formula	space group	theory	result
Nb4Hg	I4/mmm	r²SCAN+rVV10	volumetric mass density 10.40 g/cm³; formation energy with respect to competing phases 72 meV/atom; E_coh per atom 5.49 eV atom⁻¹; Fermi-level density of states 1.10 per eV per atom
VWP2	P-3m1, no. 164	DFT-r2SCAN	atomic volume 13.8 Å³ per atom
Pt2InS3	R-3m	DFT-r2SCAN	atomic volume 21.8 Å³ per atom
NaNb2O4Br3	Cmm2, no. 35	a switching path (energies and Berry phases in r²SCAN)	ideal switching field 5.4 MV/cm